At the r2SCAN+rVV10 level, a free-standing (101) film of 8 cation layers cut from polar orthorhombic (Pca21) Hf0.5Zr0.5O2 (polar axis c, Hf and Zr in alternate planes, with 5 H2O taken up on each face per 37 Å² cell) (remark: not checked against measurements) shows a ⟨M–O⟩ bond length of 3-coordinated O at the negative polar (P⁻) termination of 2.10 Å, a mean Bader charge on O atoms coordinated to 3 cations on the negatively poled surface of -1.32 e, an average cation–OH bond length for 1-fold coordinated OH on the negative polar surface of 2.09 Å, an average Bader charge of OH coordinated to 1 cation on the negatively polarized surface of -0.67 e, a mean distance from OH to its 2 neighboring cations at the surface with negative polarization charge of 2.15 Å and an average QTAIM charge of OH with 2 cation neighbors at the surface with negative polarization charge of -0.68 e.
According to r2SCAN+rVV10, a slab model of the antipolar orthorhombic Pbca HfO2 (001) surface (free-standing, 6 cation layers) (indices for (a, b, c) = (10.0, 5.2, 5.0) Å, 5 H2O(ads) per 52 Å² on each side) (remark: not checked against measurements) has an average surface M–O_3c bond length of 2.09 Å, an avg. Bader charge of surface O (CN = 3) of -1.29 e, an average surface M–O_4c bond length of 2.19 Å, an avg. Bader charge of surface O (CN = 4) of -1.35 e, a ⟨M–OH⟩ bond length for surface OH on 1 metal center of 2.03 Å and a mean Bader charge q_B of surface OH ligands bound to 1 metal centre of -0.67 e.
According to r2SCAN+rVV10, a free-standing (101) film of 8 cation layers cut from tetragonal (P42/nmc) ZrO2 (indexed on a 3.6 × 3.6 × 5.2 Å cell, in-plane lattice relaxed, with areas as cut, bare) (remark: not checked against measurements) has an average surface M–O_3c bond length of 2.21 Å, an avg. Bader charge of surface O (CN = 3) of -1.34 e, an average surface M–O_4c bond length of 2.20 Å and an avg. Bader charge of surface O (CN = 4) of -1.34 e.